Computed values

r²SCAN run on Zr2Mn3Ru in #194 finished: plasma energy = 1.78 eV, square root of the mean-square Fermi velocity = 1.47 ×10⁵ m/s, resistivity–mean free path product (ρλ) = 24.5 ×10⁻¹⁶ Ω m², minimum plasma frequency = 1.76 eV, maximum Drude plasma frequency = 1.79 eV, best-axis ρλ = 24.4 ×10⁻¹⁶ Ω m²
HSE06 run on Rb3LaU2S6 in #12 finished: theoretical minimum direct band gap = 0.80 eV